Calculations on interstitial H in wurtzite GaN (space group P63mc) (charge 0, spin 1/2, about C3v symmetry, nucleus: H with 3 Ga at 2.05 Å and 3 N at 2.14 Å, part of the defect and with the most spin) with DD-PBE0 on HSE06 geometries (remark: this charge is never the stable one) yield an isotropic ¹H hyperfine coupling a of 1155 MHz, an axial ¹H hyperfine coupling b (A∥ = a + 2b) of 0.76 MHz and a net spin on the atom (in its Voronoi cell) of 0.557 electrons.

Calculations on interstitial H next to interstitial H in monoclinic HfO2 (space group P21/c) (charge +1, spin 1/2, about C1 symmetry, nucleus: H with 1 O at 0.98 Å and 1 Hf at 2.37 Å, part of the defect, 3.11 Å from the atom with the most spin) with DFT-HSE06 (remark: this charge is never the stable one) yield an isotropic ¹H hyperfine coupling a of 0.41 MHz, an axial ¹H hyperfine coupling b (A∥ = a + 2b) of 1.21 MHz and a net spin on the atom (in its Voronoi cell) of 0.003 electrons.

With DD-PBE0 on HSE06 geometries, we obtain for C on O's site next to interstitial H in monoclinic ZrO2 (space group P21/c) (charge 0, spin 1/2, on the O site with 3 Zr at a mean 2.09 Å, about C1 symmetry, nucleus: H with 1 C at 1.10 Å and 1 Zr at 2.25 Å, part of the defect, 1.1 Å from the atom with the most spin) (remark: this charge is never the stable one) an isotropic ¹H hyperfine coupling a of -35.7 MHz, an axial ¹H hyperfine coupling b (A∥ = a + 2b) of -15.8 MHz and a net spin on the atom (in its Voronoi cell) of 0.064 electrons.

With DFT-HSE06, we obtain for zinc incorporated on the indium sublattice paired with the hydrogen interstitial (Zn(In)–H(i)) in bixbyite In2O3 (space group #206) (charge +1, spin 1/2, on the In site with 6 O at a mean 2.19 Å, about C1 symmetry, nucleus: H with 1 O at 0.98 Å, part of the defect, 5.14 Å from the atom with the most spin) an isotropic ¹H hyperfine coupling a of -0.07 MHz, an axial ¹H hyperfine coupling b (A∥ = a + 2b) of 0.55 MHz and a net spin on the atom (in its Voronoi cell) of 0.000 electrons.

With r²SCAN on HSE06 geometries, we obtain for phosphorus incorporated on the silicon sublattice paired with the hydrogen interstitial (P(Si)–H(i)) in sinoite (N2OSi2) (charge -1, spin 1/2, about C1 symmetry, nucleus: H with 1 N at 1.03 Å, part of the defect, 2.75 Å from the atom with the most spin) (remark: this charge is never the stable one) an isotropic ¹H hyperfine coupling a of -0.04 MHz, an axial ¹H hyperfine coupling b (A∥ = a + 2b) of 2.41 MHz and a net spin on the atom (in its Voronoi cell) of 0.002 electrons.

With DFT-HSE06, we obtain for the hydrogen interstitial (H(i)) in sapphire (Al2O3) (charge 0, spin 1/2, about S6 symmetry, nucleus: H with 2 Al at 1.93 Å and 6 O at 2.03 Å, part of the defect and with the most spin) (remark: this charge is never the stable one) an isotropic ¹H hyperfine coupling a of 1420 MHz, an axial ¹H hyperfine coupling b (A∥ = a + 2b) of 8.29 MHz, a net spin on the atom (in its Voronoi cell) of 0.661 electrons, a net s spin on the atom (in its PAW sphere) of 0.369 electrons and a net p spin on the atom (in its PAW sphere) of 0.001 electrons.

With r²SCAN on HSE06 geometries, we obtain for an oxygen vacancy defect paired with the hydrogen interstitial (Vac(O)–H(i)) in HfO4Zr (space group #7) (polar orthorhombic phase, Hf and Zr in alternate (001) planes, charge -2, spin 1/2, on the O site with 1 Hf and 2 Zr at a mean 2.11 Å, about C1 symmetry, nucleus: H with 2 Zr at 1.99 to 2.10 Å and 1 Hf at 2.02 Å, part of the defect, 1.99 Å from the atom with the most spin) an isotropic ¹H hyperfine coupling a of -22.7 MHz, an axial ¹H hyperfine coupling b (A∥ = a + 2b) of 8.77 MHz and a net spin on the atom (in its Voronoi cell) of 0.113 electrons.

With DD-PBE0 on HSE06 geometries, we obtain for nitrogen incorporated on the oxygen sublattice paired with the hydrogen interstitial (N(O)–H(i)) in hafnon (HfO4Si) (charge -1, spin 1/2, about C1 symmetry, nucleus: H with 1 N at 1.03 Å and 1 Hf at 2.39 Å, part of the defect, 2.98 Å from the atom with the most spin) (remark: this charge is never the stable one) an isotropic ¹H hyperfine coupling a of 1.65 MHz, an axial ¹H hyperfine coupling b (A∥ = a + 2b) of 3.36 MHz and a net spin on the atom (in its Voronoi cell) of 0.013 electrons.